Crystal; Case; Theory; Remark; Result
α-cristobalite SiO₂(101) with a single-silanol surface concentration of 4.9 × 10¹⁴ cm⁻²; "reaction O-Si(OEt)3* + NH2 → O-Si(OEt)2(OCHMe)* + NH3 (hydrogen abstraction by a radical; following O-H* + Si(OEt)4 → O-Si(OEt)3* + EtOH; the grafted Si is bonded to one O of the surface), calculated in a cell of 1.63 square nanometers"; HSE06-D3(BJ)//r²SCAN+rVV10; -; "calculated electronic gap of the thin slab model with its surface states prior to the reaction step 7.06 eV; highest occupied level of the slab relative to the vacuum level before the reaction -8.00 eV; slab ε_LUMO referenced to the vacuum level (before reaction) -0.94 eV; calculated energy gap of the thin slab including surface states at the reaction's saddle point 3.22 eV; calculated E_LUMO − E_HOMO of the thin slab after the step (surface states counted, any volatile product removed) 3.67 eV; ε_HOMO of the product slab relative to the vacuum level after removal of any volatile product -4.82 eV"
hydroxylated α-Al₂O₃(0001), with 15.3 bridging OH per nm²; "reaction O-H* + (O)2Zr(NMe2)2* → (O)3Zr(NMe2)* + HNMe2 (later ligand exchange; following O-H* + Zr(NMe2)4 → O-Zr(NMe2)3* + HNMe2 and then O-H* + O-Zr(NMe2)3* → (O)2Zr(NMe2)2* + HNMe2; the grafted Zr is bonded to two O and one OH of the surface), calculated in a cell of 1.37 square nanometers"; HSE06-D3(BJ)//r²SCAN+rVV10; -; "calculated electronic gap of the thin slab model with its surface states prior to the reaction step 4.03 eV; highest occupied level of the slab relative to the vacuum level before the reaction -4.96 eV; slab ε_LUMO referenced to the vacuum level (before reaction) -0.93 eV; calculated energy gap of the thin slab including surface states at the reaction's saddle point 4.36 eV; calculated E_LUMO − E_HOMO of the thin slab after the step (surface states counted, any volatile product removed) 4.44 eV; ε_HOMO of the product slab relative to the vacuum level after removal of any volatile product -5.31 eV"
Si(110) surface with each topmost Si atom bonded to one H atom; "etch step (*Si)(*SiH)SiBr2 + Br2(g) → (*Si)SiBr3 + *SiHBr (Br2 breaking the Si-Si chain bond; once the site has reacted with 1 HBr), computational cell spanning 1.25 nm² in the surface plane"; HSE06-D3(BJ)//r²SCAN+rVV10; "a ligand bridges two atoms, which the equation doesn't show; its k-points omit Γ, so the gap may be too wide"; "calculated post-step slab gap (thin slab, incl. surface states, free of gaseous products) 1.77 eV; position of the slab's highest occupied electronic level after the step and loss of any gaseous product (vacuum level set to zero) -5.91 eV; vacuum-aligned lowest unoccupied level of the product slab, free of gaseous products -4.14 eV"
Ge(110) surface with each topmost Ge atom bonded to one H atom; etch step (*Ge)(*GeH)2Ge(OH) + H2O(g) + NH3(g) → (*GeH)2Ge(OH)2 + *GeH + NH3(g) (H2O breaking the Ge-Ge back bond, with NH3 as the proton's relay), computational cell spanning 1.36 nm² in the surface plane; HSE06-D3(BJ)//r²SCAN+rVV10; its k-points omit Γ, so the gap may be too wide; "calculated thin-slab bandgap (before the etch step, surface states included) 2.47 eV; highest occupied level of the slab relative to the vacuum level before reaction -5.30 eV; position of the slab's lowest empty level prior to reaction, with the vacuum level set to zero -2.83 eV; calculated post-step slab gap (thin slab, incl. surface states, free of gaseous products) 2.49 eV; position of the slab's highest occupied electronic level after the step and loss of any gaseous product (vacuum level set to zero) -5.25 eV; vacuum-aligned lowest unoccupied level of the product slab, free of gaseous products -2.76 eV"
NH₂/NH-terminated a-Si₃N₄ (4.3 NH₂ nm⁻², 4.3 NH nm⁻²); etch step (*N)3Si(OH) + H2O(g) → (*N)2Si(OH)2 + *NH (H2O breaking the Si-N back bond), fourfold-coordinated Si, initially 1.65 Å from O and 1.74/1.75/1.77 Å from its N neighbors, 1.77 Å bond dissociates, 1.16 nm² simulation cell; HSE06-D3(BJ)//r²SCAN+rVV10; "its edge-sharing tetrahedra may be unusually reactive; one patch of a glass that a learned potential made; one site of one small amorphous model; the surface is metastable, as it has a lower form"; calculated E_gap (thin slab, incl. surface states, products adsorbed) 4.54 eV